{"compound": "AlIr2TiY", "space_group": "I-4m2", "method": "r²SCAN+SOC", "formation energy per atom [eV/atom]": -0.97}
{"compound": "Au10Co2InSn3", "space_group": "Cm", "method": "PET-OMat-S (machine-learned potential)", "formation energy per atom [eV/atom]": 0.02}
{"compound": "As2CsRu2", "space_group": "I4/mmm", "method": "WC", "remark": "doubtful: it includes the strain energy of another functional's geometry", "formation energy per atom [eV/atom]": -0.35}
{"compound": "BaCaGa", "space_group": "P4/nmm", "method": "PBEsol", "formation energy per atom [eV/atom]": -0.27}
{"compound": "Ca2LaZn3", "space_group": "P4/mmm", "method": "BEEF-vdW", "remark": "doubtful: it includes the strain energy of another functional's geometry", "formation energy per atom [eV/atom]": -0.30}
{"compound": "N2OTaY", "space_group": "Pnma", "method": "optPBE-vdW", "remark": "doubtful: it includes the strain energy of another functional's geometry", "formation energy per atom [eV/atom]": -2.13}
{"compound": "SrCaWO5", "space_group": "P1", "method": "r2SCAN", "formation energy per atom [eV/atom]": -2.91}
{"compound": "IrNiPt2Sc2", "space_group": "C2/m", "method": "PBEsol", "formation energy per atom [eV/atom]": -0.85}
{"compound": "Br2Cl2LiMnNa", "space_group": "Pm", "method": "HSE06", "formation energy per atom [eV/atom]": -1.69}
{"compound": "MgAu3Zn4", "space_group": "C2/m", "method": "r2SCAN", "formation energy per atom [eV/atom]": -0.27}
{"compound": "Cu5Mo", "space_group": "R32", "method": "PBEsol", "formation energy per atom [eV/atom]": 0.30}
{"compound": "BLaNRh", "space_group": "P4/nmm", "method": "PBEsol", "formation energy per atom [eV/atom]": -1.18}
{"compound": "eulytine-type bismuth germanate", "method": "rev-vdW-DF2", "remark": "doubtful: it includes the strain energy of another functional's geometry", "formation energy per atom [eV/atom]": -1.59}
{"compound": "ordered GeSe0.75Te0.25", "space_group": "P21/m", "method": "r2SCAN", "remark": "doubtful: it includes the strain energy of another functional's geometry", "formation energy per atom [eV/atom]": -0.14}
{"compound": "CdCuMg2Si2TiZn2", "space_group": "Amm2", "method": "rSCAN", "remark": "doubtful: it includes the strain energy of another functional's geometry", "formation energy per atom [eV/atom]": -0.15}
{"compound": "CuIn2Ni2", "space_group": "P3m1", "method": "HSE06", "remark": "doubtful: it includes the strain energy of another functional's geometry", "formation energy per atom [eV/atom]": -0.10}